Simulation summary

| formula | symmetry | measured | method | energy of formation [eV per atom] |
|---|---|---|---|---|
| B2 AlCo | - | formation enthalpy -26.4 kcal/mol (CsCl type) | vdW-DF-cx | -0.60 |
| GaCoFe<sub>2</sub> | No. 216 | - | OFR2 | -0.15 |
| Hg<sub>3</sub>Tl<sub>2</sub>S<sub>4</sub> | No. 15 | - | r2SCAN | -0.32 |
| Ta<sub>2</sub>Rb<sub>3</sub>AsS<sub>11</sub> | No. 9 | - | r²SCAN+D4 | -0.99 |
| Pb<sub>4</sub>B<sub>2</sub>O<sub>10</sub>S | No. 14 | - | HSE06 | -1.70 |
| Cu3Au-type Rh<sub>3</sub>Hf | - | - | vdW-DF2 | -0.74 |
| CoP<sub>2</sub> | No. 14 | - | revTPSS | -0.57 |
| Nb<sub>2</sub>K<sub>3</sub>AsSe<sub>11</sub> | No. 9 | - | optB86b-vdW | -0.74 |